crystal & case & functional & interatomic distance across the newly formed Hf–O bond in the relaxed product [angstrom] \\
\hline
Cu$_2$O(100) with 5.6 bridging OH/nm² (model of native copper oxide) & reaction O-H* + Hf(OiPr)4 → O-Hf(OiPr)3* + iPrOH (Hf(OiPr)4 = tetraisopropoxohafnium), 1.43 nm² supercell & r2SCAN+rVV10 & 1.95 \\